{"formula": "Pca2_1 HfO₂ (111) slab in vacuum (8 cation layers)", "case": "uncapped clean surfaces, c-axis polar", "xc": "r²SCAN+rVV10", "remark": "not checked against measurements; includes the effect of the field from its faces' net charge", "excess stress per face along the cell's 7.11 Å edge (positive if tensile) [N/m]": 2.38, "excess stress per face perpendicular to the cell's 7.11 Å edge (positive if tensile) [N/m]": 2.75, "magnitude of the shear excess stress per face along the cell's 7.11 Å edge [N/m]": 0.07}
{"formula": "gas-phase electron-impact dissociative ionization e + MoOBr₂ → MoOBr⁺ + Br + 2e", "xc": "PBE0-D3(BJ)//ωB97X-D3(BJ)", "remark": "not checked against measurements", "thermochemical threshold energy at 0 K [eV]": 12.01}
{"formula": "bare Au(111) substrate", "case": "ordered monolayer of the phosphonic acid C10H6F17O3P (R-PO(OH)2 → RPO3H* + ½ H2, R = 1H,1H,2H,2H-perfluorodecyl), Γ = 2.75 molecules nm⁻², 1/cell", "xc": "optB88-vdW on rev-vdW-DF2 geometries", "remark": "not checked against measurements; noisy by about 0.05 eV; without the herringbone reconstruction", "work function of the uncoated surface [eV]": 5.49}
{"formula": "(2×1)-reconstructed Si(100) surface with each dimer atom capped by a single H", "case": "etch step (*O)(*Si)(*SiH)SiF + HF(g) + H2O(g) → (*Si)(*SiH)SiF2···*OH + H2O(g) (HF adding across the Si-O back bond, with H2O as the proton's relay; O inserted in one of its back bonds), 1.18 nm² slab model", "xc": "transition-state theory on HSE06-D3(BJ)//r²SCAN+rVV10", "remark": "r2SCAN+rVV10 missed its lab check on barriers; the products lie above the transition state", "log10 of the rate constant of crossing the barrier in s⁻¹ (from the adsorbed state, 25 °C)": -1.2, "log10 of the rate constant of crossing the barrier in s⁻¹ (from the adsorbed state, 250 °C)": 4.0, "log10 of the rate constant of crossing the barrier in s⁻¹ (from the adsorbed state, 600 °C)": 6.7}